Computed values

Task: estimate the r2SCAN+D3(BJ) result for Ti substituting for La in LaGaO3 (Imma) (1 in 6) (remark: doubtful: it includes the strain energy of another functional's geometry).
Answer: substitution energy 3.73 eV

Q: What does LDA give for a Cd-on-Ga substitution (CdGa) (site 2 of 2) in ScGaAlN₃ (P3m1, #156) (1 of 6 replaced) (remark: doubtful: it includes the strain energy of another functional's geometry)?
A: The substitution energy is 3.66 eV.

Task: estimate the PBE+D3(BJ) result for Bi substituting for Se (6-fold site) in Sb4Se3Te3 (P-1) (1 in 9).
Answer: substitution energy 1.33 eV

Q: What does LDA give for a Si-on-Ga substitution (SiGa) (site 3 of 3) in InGa₃O₆ (R3, #146) (1 of 12 replaced) (remark: doubtful: it includes the strain energy of another functional's geometry)?
A: The substitution energy is -0.57 eV.

Task: estimate the PBEsol result for a W-on-Sc substitution (WSc) in SrScB₄C₄ (P4/m, #83) (1 of 4 replaced).
Answer: substitution energy 4.63 eV

Task: estimate the PBEsol+D3(BJ) result for a Te-on-Se substitution (TeSe) in zinc-blende cadmium selenide (1 of 16 replaced) (remark: doubtful: it includes the strain energy of another functional's geometry).
Answer: substitution energy 0.58 eV

Q: What does r2SCAN give for a Ti-on-Ta substitution (TiTa) in TaNb₄N₅ (P6̄m2, #187) (1 of 4 replaced)?
A: The substitution energy is -0.47 eV.

Task: estimate the r2SCAN+D3(BJ) result for As substituting for Se in ZrSnS2Se2 (P2/m) (1 in 8).
Answer: substitution energy 1.82 eV

Q: What does PBE give for Ga substituting for Al (next to 8 Al, 1 Nb and 3 Ti) in TiNbAl6 (C2/m) (1 in 18) (remark: doubtful: it includes the strain energy of another functional's geometry)?
A: The substitution energy is 0.11 eV.

Q: What does PBE give for an As-on-Se substitution (AsSe) (site 1 of 6) in HfZrSnSe₆ (P3m1, #156) (1 of 24 replaced) (remark: doubtful: it includes the strain energy of another functional's geometry)?
A: The substitution energy is 1.45 eV.

Q: What does r2SCAN+rVV10 give for Ga substituting for Si (next to 3 N and 1 O) in BaSi6N8O (Cm) (1 in 12) (remark: doubtful: it includes the strain energy of another functional's geometry)?
A: The substitution energy is 4.26 eV.

Task: estimate the PET-OMat-S (machine-learned potential) result for a P-on-C substitution (PC) (site 3 of 6) in TaSi₅C₆ (P3m1, #156) (1 of 24 replaced).
Answer: substitution energy 1.34 eV

Task: estimate the PBE result for a vanadium-on-Ti substitution in a sheet of titanium diselenide (1 of 12 replaced).
Answer: substitution energy 1.46 eV

Q: What does PBE give for a Sb-on-Se substitution (SbSe) in AgTlSe (Pnma, #62) (1 of 8 replaced)?
A: The substitution energy is 1.24 eV.

Q: What does r2SCAN give for Sr substituting for La in Ba2LaNbO6 (C2/m) (1 in 4) (remark: doubtful: it includes the strain energy of another functional's geometry)?
A: The substitution energy is 3.88 eV.

Q: What does LDA give for Bi substituting for Sn (next to 4 Sn) in SiSn (R3m) (1 in 16) (remark: doubtful: it includes the strain energy of another functional's geometry)?
A: The substitution energy is 0.64 eV.

Task: estimate the r2SCAN result for a Ge-on-Ti substitution (GeTi) in HfTiN₂ (Pmmn, #59) (1 of 8 replaced).
Answer: substitution energy 5.87 eV

Q: What does PBE give for a Ge-on-Al substitution (GeAl) in ruthenium aluminide (P4/mmm, #123) (biaxial ε∥ = -2.4% on (001), doping level 1/16) (remark: doubtful: it includes the strain energy of another functional's geometry)?
A: The substitution energy is 0.63 eV.

Task: estimate the PBE result for an As-on-Se substitution (AsSe) (next to 1 Mg and 3 Zn) in MgZnSe₂ (P3m1, #156) (biaxial ε∥ = -0.8% on (0001), doping level 1/18) (remark: doubtful: it includes the strain energy of another functional's geometry).
Answer: substitution energy 2.31 eV

Task: estimate the PBE result for Cd substituting for Ga in GaIn2P2As (P3m1) (1 in 4) (remark: doubtful: it includes the strain energy of another functional's geometry).
Answer: substitution energy 1.07 eV

Task: estimate the PBEsol result for a Si-on-N substitution (SiN) (site 4 of 6) in GaSc₂Al₃N₆ (Amm2, #38) (1 of 12 replaced) (remark: doubtful).
Answer: substitution energy 7.33 eV

Task: estimate the LDA result for Si substituting for I in LiIO3 (P3) (1 in 6) (remark: doubtful: it includes the strain energy of another functional's geometry).
Answer: substitution energy -4.26 eV

Q: What does PBE give for Al substituting for Sn (next to 4 S and 2 Te) in Sn2S3Te (Ima2) (1 in 8)?
A: The substitution energy is -1.19 eV.

Task: estimate the PET-OMat-S+D3(BJ) (machine-learned potential) result for a Ga-on-W substitution (GaW) in WMoS₂Se₂ (P6̄m2, #187) (1 of 4 replaced).
Answer: substitution energy 3.56 eV

Q: What does WC give for a W-on-Mo substitution (WMo) in K₃Mo₂O₇I (P6₃/mmc, #194) (1 of 4 replaced) (remark: doubtful: it includes the strain energy of another functional's geometry)?
A: The substitution energy is -0.53 eV.

Task: estimate the PET-OMat-S (machine-learned potential) result for a Ti-on-Ta substitution (TiTa) in TaCd₃ (P4/mmm, #123) (biaxial ε∥ = +0.5% on (001), doping level 1/8).
Answer: substitution energy -1.15 eV

Q: What does RPBE give for a W-on-Mo substitution (WMo) in cubic double perovskite barium iron molybdate (1 of 4 replaced) (remark: doubtful: it includes the strain energy of another functional's geometry)?
A: The substitution energy is -0.86 eV.

Q: What does SevenNet-0 (machine-learned potential) give for a C-on-N substitution (CN) (next to 3 Si) in Ge₃Si₃N₈ (R3, #146) (1 of 16 replaced)?
A: The substitution energy is 2.98 eV.

Task: estimate the MACE-MPA-0 (machine-learned potential) result for a Si-on-As substitution (SiAs) in Tl₃AsS₃ (R3m, #160) (1 of 4 replaced).
Answer: substitution energy -0.52 eV

Q: What does PET-MAD-S 1.6 (machine-learned potential) give for Hf substituting for Ti (next to 6 N) in Ti3CN2 (P-3m1) (1 in 12)?
A: The substitution energy is 0.12 eV.

Task: estimate the r2SCAN result for Al substituting for Si (site 2 of 2) in Si3CO8 (C2) (1 in 12) (remark: doubtful: it includes the strain energy of another functional's geometry).
Answer: substitution energy 2.28 eV

Task: estimate the PBE result for a La-on-Ta substitution (LaTa) in a sheet of TaWS₄ (1 of 6 replaced) (remark: doubtful: it includes the strain energy of another functional's geometry).
Answer: substitution energy 1.74 eV